Calculated properties

With MACE-MPA-0 (machine-learned potential), we obtain for ZrTa$_5$N$_6$ (space group C2/m, No. 12) (remark: without LO-TO splitting) a highest zone-center phonon of 573 cm-1.

With PET-OMat-S (machine-learned potential), we obtain for Co$_2$Ag$_3$Al (space group P2/m, No. 10) (remark: without LO-TO splitting) a highest zone-center phonon of 299 cm-1.